First-principles data

transition-state theory on HSE06-D3(BJ)//r2SCAN+rVV10 with a CCSD(T) cluster correction run on fluorine-terminated silicon (110) with one Si-F bond per top-layer atom, etch step (*Si)SiF3 + H2O(g) → *SiH + SiF3(OH)(g) (H2O breaking the last Si-Si back bond; once the site has reacted with 2 F2), A_cell = 1.25 nm² (remark: r2SCAN+rVV10 missed its lab check on barriers) finished: log10 of the elementary-step rate per free surface site in s⁻¹ from the gas at p = 1 Torr and T = 25 °C = -13.3, log10 of the elementary-step rate per free surface site in s⁻¹ from the gas at p = 1 Torr and T = 250 °C = -7.2, log10 of the elementary-step rate per free surface site in s⁻¹ from the gas at p = 1 Torr and T = 600 °C = -3.8, log10(k/s⁻¹) for barrier crossing from the adsorbed state at 25 °C = -7.5, log10(k/s⁻¹) for barrier crossing from the adsorbed state at 250 °C = -0.4
HSE06 hybrid DFT run on ferroelectric orthorhombic hafnium oxide, W-for-Hf substitution, total spin moment of 1 μB in the -5 charge state and 0 μB in the -6 charge state (remark: one charge is never the lowest (negative U); the same atoms are lower as another defect; an unsure charge correction; such barriers missed their lab check, and real ones can be far lower) finished: classical barrier for electron capture at charge state -5 (configuration-coordinate diagram) = 0.29 eV, Eb (Marcus), electron capture, q = -5 = 0.15 eV
HSE06 on r2SCAN geometries run on a-In–Ga–Zn–O with cation ratio In:Ga:Zn = 1:2:1, O atom (bonded to 1 In and 2 Ga; 3.71 Å from the defect) at an O vacancy holding one H (charge -1; as H on metal; the missing O was bonded to 1 In, 1 Ga and 1 Zn; nearest metals In at 1.6 Å, Zn at 1.9 Å, Ga at 2.1 Å, Ga at 3.1 Å and Ga at 3.3 Å) (remark: such values missed their lab check; a learned potential made the glass; it may ionize in a larger cell; metals trap two of the electrons, and in HSE06 such forms are almost never as stable as charge +1; includes a lasting rearrangement of the glass) finished: C_Q (e²qQ/h) of ¹⁷O = -3.24 MHz
ωB97M-V/SMD//B3LYP-D4 run on aqueous cleavage of the Si-C bond of SiF3-CH2SiH3 (a cluster model of SiC or SiCO) by HF with H3O⁺, associative reaction path, 1 M etchant as a preformed complex, 3 added explicit waters (remark: this method missed its lab check) finished: gas-phase electronic energy component of the Gibbs free energy of activation at 25 °C = 120.7 kJ mol⁻¹, continuum solvation term of the activation Gibbs energy ΔG‡ at 25 °C = -30.0 kJ mol⁻¹, zero-point energy contribution to the Gibbs free energy of activation at 25 °C = 5.4 kJ mol⁻¹, thermal enthalpy term in the activation free energy at 25 °C = 0.7 kJ mol⁻¹, −TΔS‡ at 25 °C = 53.4 kJ mol⁻¹
PBEsol + Landauer transport run on N in fcc Ir (at the Σ3 (111)[1-10] coherent twin STGB), interstitial impurity, 3.12 impurity atoms per nm² (remark: the same calculation in r2SCAN missed its lab check on pure metals' clean boundaries; may not be converged) finished: increase in resistance-area product over the clean boundary = 0.218 fΩ m², resistance–area product (RA) = 0.315 fΩ m², ⟨R⟩, average electron reflection probability = 37.6 %, G/A (Landauer) = 1.194 ×10¹⁵ S/m²
harmonic transition-state theory on rev-vdW-DF2 run on reaction AlH3(N(CH3)3)* → AlH2(N(CH3)3)* + H* on Al/Rh-terminated RhAl(110) precovered with 15.8 Al per nm², slab cell with a surface area of 1.01 nm² (remark: this method missed its lab check on clean surfaces' barriers; the barrier may be too high, as the path starts above the reactants' lowest state; the surface itself rearranges; may be too fast, as any rise to the separated fragments isn't counted) finished: log10 of the reaction probability per gas-surface collision at 300 °C = 0.0
DFT (PBEsol) run on theta-tantalum nitride, As–vacancy complex (As_{N}–V_{N}), in the most stable geometry along its diffusion pathway (remark: a rival form or path lies close; a doubtful electronic state; not checked against measurements) finished: V_rel = 13.4 Å^3
HSE06+D3(BJ)//r2SCAN+rVV10 run on a single Os adatom on diamond(111), with one H on each top C atom (remark: the same calculation in r2SCAN+rVV10 missed its lab check on metal adatoms; the adatom is metastable, as it's lower once it enters or rearranges the surface; it has partly or wholly broken a bond of the surface) finished: energy change on adsorbing an isolated atom on the surface (negative if bound) = -1.382 eV
r2SCAN+rVV10 with HSE06 band edges run on ordered In0.75Al0.25As [P-43m], Pt-for-In substitution, chemically ordered alloy (remark: spin-orbit coupling matters here, and is left out; less sure for a partly filled d or f shell; a charge may not be stable) finished: trap level Et − Ev (2+/1+) = 0.01 eV, trap depth Ec − Et (2+/1+) = 1.02 eV
TASK run on tungsten substituting for zinc together with added hydrogen near the amorphous Al2O3/amorphous InGaZn4O7 interface, 0.0 Å deep in a-Al2O3, measured from interface 1 (remark: one site in one model; the passivant doesn't stay bonded at the defect; its depth differs with its charge; the same calculation in HSE06 missed its lab check) finished: +5/+4 trap level above the valence band edge of amorphous InGaZn4O7 = 1.02 eV, +4/+3 trap level above the valence band edge of amorphous InGaZn4O7 = 1.23 eV
HSE06 hybrid DFT run on an O vacancy with added S near the interface of amorphous Al2O3 on amorphous InGaZnO4, 5.1 Å into the amorphous Al2O3 from interface 1 (remark: one site in one model; the passivant doesn't stay bonded at the defect; the defect moves or rebonds away from this site) finished: net spin moment, q = +5 = 1 μB, closest-neighbor bond length of the S atom, to O, charge state +5 = 1.571 Å, IAO atomic charge of S for the defect in charge state +5 = 1.30 e, largest Hirshfeld-projected spin on any one atom, an S atom, charge state +5 = 0.52 μB
r2SCAN meta-GGA run on amorphous Ga-Zn oxide (Ga:Zn = 1:2), Zn atom (bonded to 4 O at 1.96 to 2.04 Å), defect-free, quenched sample 5 (remark: such values missed their lab check; a learned potential made the glass) finished: ⁶⁷Zn quadrupole coupling constant (C_Q) = 23.5 MHz, electric field gradient asymmetry parameter = 0.23
r2SCAN on HSE06 geometries run on ordered Hf0.5Zr0.5O2 [Pc], W-for-Hf substitution, polar orthorhombic phase, Hf and Zr in alternate (001) planes, charge -1, spin 3/2, about C1 symmetry, nucleus: O with 2 Zr at 2.11 to 2.24 Å, 1 W at 2.21 Å and 1 Hf at 2.24 Å, 2.21 Å from the atom with the most spin finished: nuclear quadrupole coupling constant of ¹⁷O = -1.84 MHz, Voronoi spin population of the atom = 0.073 electrons
optB86b-vdW on r2SCAN geometries run on copper dialuminide [I4/mcm], Ca-for-Al substitution (remark: not checked against measurements) finished: heat of solution of calcium (references: bulk Ca and bulk Al) = 0.01 eV
HSE06-D3(BJ)//r2SCAN+rVV10 with a CCSD(T) cluster correction run on 4H-SiC(0001), with one H on each top Si atom, reaction Si-H* + AlMe3 → Si-AlMe2* + CH4 (ligand exchange on a hydrogen-ended surface), 0.98 nm² cell (remark: not checked against measurements; on the hexagonally stacked one of this polytype's two terraces) finished: adsorption energy prior to reaction (negative values indicate binding) = -0.48 eV, ΔE_rxn (separated reactants → separated products) = -0.40 eV, energy of the adsorbed products relative to the separated reactants, prior to desorption = -0.56 eV, energy of desorption of the volatile reaction product = 0.16 eV
HSE06 hybrid DFT run on corundum (alumina), C–Mg complex (C_{O}–Mg_{Al}), charge 0, spin 1/2, about C1 symmetry, nucleus: C with 1 O at 1.57 Å and 3 Al at 1.94 to 2.05 Å, part of the defect and with the most spin finished: ¹³C isotropic hyperfine parameter a_iso = 64.8 MHz, b(¹³C) (where A∥ = a + 2b) = 72.9 MHz, Voronoi spin population of the atom = 0.704 electrons, spin-up minus spin-down s occupation in the atom's PAW sphere = 0.023 electrons, p-projected spin magnetization within the atom's PAW sphere = 0.390 electrons